[DFT (r2SCAN)] Cu₂ScGaO₄ (copper scandium gallium oxide) (P3̄m1), neutral gallium-site vacancy (V_{Ga}), 32-atom cell: calculated largest eigenvalue gap in the neighborhood of the Fermi level = 1.775 eV, calculated E_gap (HOMO-LUMO) = 0.000 eV
[PBE+D3] Ca3La3Pb2 (R-3m), neutral La vacancy, 32-atom cell: electronic DOS in a window of about ±0.4 eV centered on the Fermi energy = 0.841 states/eV per atom